Computed values

We ran optPBE-vdW on PdAuAgIn [I-4m2] (remark: doubtful: it includes the strain energy of another functional's geometry) and found that its enthalpy of formation is -0.22 eV per atom. We ran DFT-PBEsol on CdHgSSe [P3m1] and found that its enthalpy of formation is -0.39 eV per atom. We ran BLYP on Ca3Mg2In2 [Immm] and found that its enthalpy of formation is -0.36 eV per atom. When MnCo2Al3 [P4/mmm] is calculated with DFT-PBEsol, the enthalpy of formation is -0.49 eV per atom.